Computed values

1. orthorhombic ordered CdSe₀.₅Te₀.₅ (space group Pmm2): BEEF-vdW calculated smallest valence-to-conduction band gap at the same k-point 0.386 eV
2. Li3Sc3Ag3Al2Ga (space group Imm2), -1% biaxial strain in the (001) plane: PET-MAD-S 1.6 (machine-learned potential) wavenumber of the lowest-lying optical phonon at the Brillouin zone centre (negative if imaginary) 64.28 cm⁻¹
3. Sc3ZrCu2 (space group P4/mmm): SG4 volume per atom 18.7 Å³ per atom
4. monoclinic NiAgCu₂ (space group P2/m): PET-OMat-S (machine-learned potential) wavenumber of the lowest-lying optical phonon at the Brillouin zone centre (negative if imaginary) 73.42 cm⁻¹
5. tetragonal Ba₂Pb₂P₂O (space group I4/mmm): HSE06 wavenumber of the lowest-lying optical phonon at the Brillouin zone centre (negative if imaginary) -127.8 cm⁻¹
6. orthorhombic ordered Mo₀.₅W₀.₅O₃ (space group Cmm2): HSE06 highest Gamma-point phonon wavenumber of the calculated cell 1067 cm⁻¹
7. MoN2 (space group P-6m2), -2% biaxial strain in the (0001) plane: r²SCAN volume per atom 9.2 Å³ per atom
8. tetragonal Sr₂ZrTiN₄ (space group P4mm): TASK (remark: doubtful) CBM effective mass 0.37 m0
9. trigonal In₂GaAsSb₂ (space group P3m1): SG4 elastic constant C44 21.11 GPa, Poisson's ratio from the Hill-averaged bulk and shear moduli 0.297, Vickers hardness (empirical model) 3.526 GPa, longitudinal wave velocity of the polycrystalline aggregate 3.786 km s⁻¹, polycrystalline transverse sound velocity 2.035 km s⁻¹, Debye characteristic temperature from elastic data 216.9 K
10. orthorhombic SrLuAuS₃ (space group Cmcm): HSE06 ρ 6.873 g cm⁻³, mean nearest-neighbour (NN) spacing 2.599 Å, lattice constant a 3.977 Å, lattice parameter b 13.22 Å, c 10.22 Å, average distance from the Lu site to its 6 nearest neighbors 2.760 Å
11. tetragonal SnSe (space group I4/mmm), P = 2 GPa: optB88-vdW (remark: without LO-TO splitting) highest phonon wavenumber at q = 0 (without LO–TO splitting) 162 cm⁻¹
12. tetragonal CsRbMg₂P₂ (space group P4mm): PBEsol bulk elastic modulus 24 GPa